rutile stannic oxide in No. 136, point defect Bi_{Sn}, net spin 1 μB at charge 0 and 0 μB at charge -1 by DFT-HSE06 → mass-weighted lattice relaxation ΔQ between the 0 and -1 charge states 1.29 amu^½ Å, largest shift in atomic position between the relaxed 0 and -1 charge states 0.09 Å
HZO in No. 4, point defect Rh_{Hf}, an ordered alloy by DD-RSH-CAM (remark: less sure for a partly filled d or f shell) → charge-state transition level (+2/+1) referenced to the VBM 1.09 eV, charge-state transition level (+2/+1) under the CBM 5.63 eV, charge-state transition level (+1/0) referenced to the VBM 1.68 eV, charge-state transition level (+1/0) under the CBM 5.04 eV, charge-state transition level (0/-1) referenced to the VBM 2.36 eV, charge-state transition level (0/-1) under the CBM 4.36 eV
a shorted capacitor of wurtzite ZnO (0001) between CoAl(110) electrodes, 8 cation planes thick, CsCl-type CoAl strained to fit the film, single domain, planes counted from the interface that the polarization points away from by r2SCAN+rVV10 (remark: not checked against measurements; an interface reacted) → DOS at the Fermi level in cation layer 1 0.033 per eV per cation, DOS at the Fermi level in cation layer 2 0.0099 per eV per cation, DOS at the Fermi level in cation layer 3 0.0081 per eV per cation, DOS at the Fermi level in cation layer 4 0.0052 per eV per cation, DOS at the Fermi level in cation layer 5 0.0027 per eV per cation, DOS at the Fermi level in cation layer 6 0.0020 per eV per cation
hexagonal zirconium in No. 194, Ir_{i} diffusion by DFT-r2SCAN (remark: not checked against measurements; a lower path may be missing) → solution energy at the highest saddle point, relative to bulk Ir 0.34 eV
NbN in Fm-3m, in compression along [100], other stresses relaxed by DFT-r2SCAN (remark: not checked against measurements; in r2SCAN the structure is unstable, or nearly so, even before it's strained; earlier instabilities weren't tested) → compressive σ_ideal (Cauchy stress, first peak) 431.2 GPa, compressive strain (L_0 − L)/L_0 at the stress peak 23.5 %, σ_ideal/E 0.665
N vacancy with added O near the Al2O3/GaN(0001) interface, 0.9 Å into the GaN from interface 2, the N face, (000-1), of GaN against Al2O3 by DFT-r2SCAN (remark: one site in one model; not checked against measurements) → detachment energy of oxygen as a free atom, with the charge state staying at +1 7.90 eV, BE w.r.t. free O atom (positive = bound, midgap E_F in GaN) 7.90 eV, energy cost of removing the bound O as a free atom with E_F at the conduction band edge of GaN 7.90 eV
Re atom dissolved interstitially in amorphous W4N, relaxed from the largest voids, mean over sites by RPBE on r2SCAN geometries (remark: the same calculation in r2SCAN missed its lab check; a learned potential made the glass; single hops understate the barrier to diffusion) → minimum migration energy for one hop 1.65 eV, solution energy at the transition state of the lowest-barrier hop (bulk Re reference) 2.87 eV
the reaction Al(CH3CH(CH2)CH3)2(dmap)* → Al(CH3CH(CH2)CH3)2* + dmap* on Al/Cu-terminated θ-CuAl2(101), dmap: 1-dimethylamino-2-propoxide by harmonic transition-state theory on r2SCAN+rVV10//rev-vdW-DF2 (remark: the same calculation in rev-vdW-DF2 missed its lab check on barriers; the surface itself rearranges; DFT didn't follow the whole path) → base-10 logarithm of the forward reaction rate constant in s⁻¹ at 200 °C -0.4, base-10 logarithm of the forward reaction rate constant in s⁻¹ at 300 °C 2.0, base-10 logarithm of the forward reaction rate constant in s⁻¹ at 400 °C 3.7, common logarithm of the rate constant of the back reaction in s⁻¹ per site, at 300 °C and unit coverages 1.7, reactive sticking coefficient at 300 °C (log10) -1.1
rearranged form of amorphous Si3N4 with NH2 and NH, recoil ejection of Si(NH2) from the surface, kick along the outward normal to the group Si(NH2) as a whole, which has 3 Si-N bonds to the surface and whose Si lies 2.25 Å below the highest atom, 1.16 nm² cell at 0 K, one trajectory after a recoil of 15.18 eV, the departing fragment being the kicked atoms with any ligands that hung on them, less any that have broken away by r2SCAN molecular dynamics (remark: a learned potential made the glass) → maximum restoring force on the departing fragment 9.87 eV/Å, vertical rise of the escaping fragment at the force maximum 0.98 Å
gaseous AsMe2(OtBu), name: (tert-butoxy)dimethylarsine by binary-encounter-Bethe (BEB) theory on G0W0 levels//ωB97X-D3(BJ) (remark: not checked against measurements) → energy of the electron-impact ionisation cross-section maximum 72 eV
reaction Cu(hfac)(vtms)* + H* → Cu(vtms)* + Hhfac* on Al/Cu-terminated η2-CuAl(001) (axes b < c < a), Hhfac: hexafluoroacetylacetone (enol), hfac: hexafluoroacetylacetonate, vtms: vinyltrimethylsilane, SiC5H12 by rev-vdW-DF2 (remark: this method missed its lab check; the saddle is only one stage's, and another may be higher; DFT didn't follow the whole path) → E_a relative to separately adsorbed reactants 1.43 eV
H-transfer step from adsorbed Pt(CH3) to the Pt(111) surface, Pt(CH3)* → Pt(CH2)* + H* by rev-vdW-DF2 (remark: this method missed its lab check; the barrier may be too low, as DFT didn't follow the whole path) → forward activation barrier from the adsorbed reactant 0.79 eV
α-quartz SiO2 in P3221, Al on Si's site next to As on Si's site, net spin 0 μB at charge 0 and 1 μB at charge -1 by HISS (remark: one charge is never the lowest (negative U); such values missed their lab check) → Franck–Condon shift d_FC in charge state 0, from the geometry of charge state -1 3.16 eV, Huang–Rhys factor in charge state 0, starting from the geometry of charge state -1 87, 1D effective phonon energy ħΩ, charge 0, 0/-1 CCD 34 meV, Franck–Condon shift d_FC in charge state -1, from the geometry of charge state 0 2.71 eV, Huang–Rhys factor in charge state -1, starting from the geometry of charge state 0 66, 1D effective phonon energy ħΩ, charge -1, 0/-1 CCD 38 meV
the reaction cyclo[CH(O)CHCHCHCH]* + O* → cyclo[CCHCH(O)CHCH]* + OH* on Rh(100) by harmonic transition-state theory on optB88-vdW//rev-vdW-DF2 (remark: the same calculation in rev-vdW-DF2 missed its lab check on barriers) → lg(k_f/s⁻¹) at 200 °C, site-normalised, unit coverages -2.1, lg(k_f/s⁻¹) at 300 °C, site-normalised, unit coverages 0.5, lg(k_f/s⁻¹) at 400 °C, site-normalised, unit coverages 2.3, common logarithm of the rate constant of the back reaction in s⁻¹ per site, at 300 °C and unit coverages 4.6
MgO in Fm-3m, F on O's site next to Ti on Mg's site, charge +1, spin 1, about C4v symmetry, nucleus: Ti with 5 O at 2.13 to 2.16 Å and 1 F at 2.24 Å, part of the defect and with the most spin by PBEsol on HSE06 geometries (remark: transition-metal guests' couplings missed their lab check; the orbital term is left out, and may be large) → ⁴⁷Ti anisotropic hyperfine coupling b (A∥ = a + 2b) -6.95 MHz
baddeleyite-type hafnium dioxide, (N_{O}–Ca_{Hf}) defect complex, charge 0, spin 1/2, on the O site with 3 Hf at a mean 2.08 Å, about C1 symmetry, nucleus: Ca with 6 O at 2.18 to 2.38 Å and 1 N at 2.43 Å, part of the defect, 2.43 Å from the atom with the most spin by DFT-HSE06 (remark: the isotropic part lacks core polarization) → smallest-magnitude principal value of the ⁴³Ca hyperfine tensor 1.03 MHz, middle principal ⁴³Ca hyperfine interaction constant by absolute value 1.19 MHz, principal ⁴³Ca hyperfine coupling largest in magnitude -3.98 MHz
SrO in Fm-3m, (111) surface, 17.9 Å slab, relaxed in the 1×1 cell, cut between atomic planes 1.49 Å apart, with Sr outermost on one side and O on the other, on the side cut with Sr outermost, for the outermost Sr atom by DFT-r2SCAN (remark: may depend on the slab's thickness) → vertical shift from the bulk lattice site (positive towards the vacuum) 0.05 Å, lateral atomic relaxation from the bulk-truncated position 0.00 Å, Bader charge 0.87 e, minimum Sr-O distance 2.542 Å, local magnetic moment 0.10 μ_B
HfN in Fm-3m, He trapped at a vacancy of N, He next to 3 Hf and 3 N by PBEsol on rescaled r2SCAN geometries (remark: not checked against measurements) → binding energy of interstitial helium to the vacancy excluding ZPE (positive for attraction) 0.83 eV, trapping energy of interstitial helium at the vacancy (positive if trapping is favourable, including r2SCAN zero-point energy) 0.86 eV
aqueous conversion of [Cu(C10H8N2)(H2O)4]²⁺ (octahedral, doublet, ligand bound by 2 ring N) to [Cu(C10H8N2)(H2O)2]²⁺ (square planar, doublet, ligand bound by 2 ring N), balanced by liquid water; ligand, in any protonation state: 2,2′-bipyridine by ωB97M-V/SMD//B3LYP-D4 with no outer waters (remark: not checked against measurements) → standard Gibbs energy change at 25 °C 20.7 kJ mol⁻¹
decomposition of SiH2I2* to SiH2I* + I* on Ni/Si-terminated NiSi(111) preloaded with 5.2 I/nm², 1.16 nm² cell by harmonic transition-state theory on optB88-vdW//rev-vdW-DF2 (remark: the same calculation in rev-vdW-DF2 missed its lab check on clean surfaces' barriers; it may split as it lands; the surface itself rearranges) → base-10 logarithm of the forward reaction rate constant in s⁻¹ at 200 °C -5.4, base-10 logarithm of the forward reaction rate constant in s⁻¹ at 300 °C -2.3, base-10 logarithm of the forward reaction rate constant in s⁻¹ at 400 °C -0.2
Mo3Si in Pm-3n, interstitial N, most stable site, N next to 1 Si and 2 Mo by DFT-r2SCAN → energy quantum of the softest of the three localised nitrogen vibrations with the host held fixed 46 meV, ħω_2 of N in the frozen host (ω_1 ≤ ω_2 ≤ ω_3) 74 meV, vibrational quantum hν of N in a rigid host (stiffest of three modes) 101 meV
wurtzite zinc(II) oxide in No. 186, (F_{O}–Ag_{Zn}) defect complex, charge +1, spin 1/2, about Cs symmetry, nucleus: Zn with 4 O at 1.96 to 1.98 Å, 3.53 Å from the atom with the most spin by r2SCAN on HSE06 geometries → quadrupole coupling constant of ⁶⁷Zn 3.13 MHz, Voronoi atomic spin population ρ 0.008 electrons
the reaction HfI4(g) + 2 SiH3N(CH3)2(g) → HfSi2(s) + 2 CH3NCH2(g) + 4 H2(g) + 4 I(g) by r2SCAN+rVV10//rev-vdW-DF2 (remark: this method missed its lab check, putting depositions too far uphill) → ZPE-uncorrected reaction energy (electronic energies only) 10.82 eV, Δ_rG at 200 °C, p_i = 1 bar for every gas 6.69 eV, Δ_rG at 300 °C, p_i = 1 bar for every gas 5.92 eV, Δ_rG at 400 °C, p_i = 1 bar for every gas 5.15 eV
pristine (-111) facet of m-ZrO2, C atom (in C3H5O2; bonded to 2 O and C) of reacted EtCOOH (split into C3H5O2 (on Zr) and H (on O)), coverage 0.75 per nm² by r2SCAN ΔSCF on r2SCAN+rVV10 geometries (remark: not checked against measurements; other products may be lower; less sure, as electrons probably drifted into a level that the hole pulls down) → ΔBE(C 1s) relative to the C bonded to 2 O and C in gaseous propanoic acid -1.32 eV, final-state (screening) part of the C 1s shift (relative to C bonded to 2 O and C in gaseous EtCOOH) -1.94 eV
solid Ta(C5H15N2Si)(NtBu)(NMe2)2 (C5H15N2Si has SMILES CN(C)[N-][Si](C)(C)C), molecular crystal, space group P21/c, 8 formula units per primitive cell by rev-vdW-DF2 (remark: this method missed its lab check on differences between like compounds; this functional's sublimation energies depend on the pseudopotentials) → E_sub (no ZPE or thermal corrections) 116.0 kJ mol⁻¹, subl. enthalpy (298 K, ΔE_static − 2RT approximation) 111.0 kJ mol⁻¹, E(unrelaxed isolated molecule) − E(crystal per molecule) 119.5 kJ mol⁻¹, single-molecule energy change on optimisation in vacuo from the solid-state geometry -3.5 kJ mol⁻¹
an O vacancy with added 2 H near the interface of amorphous Al2O3 on monolayer MoS2, 1.5 Å into the amorphous Al2O3 from interface 1 by HSE06+D3(BJ) (remark: one site in one model; shallow levels aren't counted; the passivant doesn't stay bonded at the defect; includes a wider rearrangement of the stack) → charge state of lowest formation energy for E_F at the MoS2 monolayer VBM 4 e, stable defect charge at E_C − E_F = 0 in 1L MoS2 2 e
anatase TiO2(001) hydroxylated to 4.7 terminal OH groups/nm², C atom (in C2H3O2; bonded to 3 H and C) of the adsorbed product of the step OH* + AcOH → OAc* + H2O, coverage 0.78 per nm² by PBEsol ΔSCF on r2SCAN+rVV10 geometries (remark: the real surface's full reconstruction is left out; the product may have lower forms) → C 1s BE (vs. E_vac of the adsorbate-free surface, one-point calibration to experiment) 290.44 eV
zircon (ZrSiO4), (P_{Si}–N_{O}) defect complex, charge -2, Cs symmetry, local vibrational mode: the 3rd highest of 3, in a phonon gap by DFT-r2SCAN → fraction of the mode's kinetic energy on one O atom 2.56 Å from the defect N atom 0.45, proportion of the vibrational mode's kinetic energy localised on the nitrogen of the defect 0.31, proportion of the vibrational mode's kinetic energy localised on the phosphorus of the defect 0.04, inclination to the c axis of the motion of the nitrogen atom in the defect 88 deg
the aqueous half-reaction [Cu(HO2)(H2O2)(O2)(H2O)] + e⁻ ⇌ [Cu(HO2)3(H2O)]⁻, ligand, in any protonation state: peroxide by LC-ωPBE-D3(BJ)/SMD//B3LYP-D4 with no outer waters and a literature proton hydration energy (remark: the same calculation in ωB97M-V/SMD missed its lab check; the method's mean absolute error on like measurements is 0.44 V; a ligand is largely a radical, so the oxidation state is only formal) → E°_red (vs. SHE) 0.37 V
the reaction MoO2Cl2* → MoO2Cl* + Cl* on Mo(321) precovered with 7.2 CO per nm², 1.11 nm² cell by harmonic transition-state theory on rev-vdW-DF2 (remark: this method missed its lab check on clean surfaces' barriers; the barrier may be too high, as the path starts above the reactants' lowest state; the surface itself rearranges; the layer rearranges into a higher form than its reference, and a lower one may exist; may be too fast, as any rise to the separated fragments isn't counted) → log10(reaction probability per collision from the gas) at 300 °C, site blocking by the layer ignored 0.0
amorphous La2Hf2O7 network, reaction Hf-O + NH3 → Hf-NH2 + H-O of one molecule with one Hf-O bond, at one 2.02 Å bond picked as typical, with the attacked Hf bonded to 6 O, and the leaving O to 2 Hf and 1 La at angles of 104° and 138° to the bond by r2SCAN on r2SCAN+rVV10 geometries (remark: not checked against measurements; a learned potential made the glass; other bonds change too; the search is unsure in glasses with a metal) → E(pre-reaction complex) − E(empty glass) − E(free molecule) 1.40 eV
clean Al(111), ordered monolayer of the phosphonic acid C4H11O3P (R-PO(OH)2 → RPO3H* + ½ H2, R = butyl), 4.84 molecules per nm², 1 per cell by rev-vdW-DF2 (remark: this kind of calculation missed its lab check; such tilts were far too large) → cant angle of the chains from the surface normal 38 deg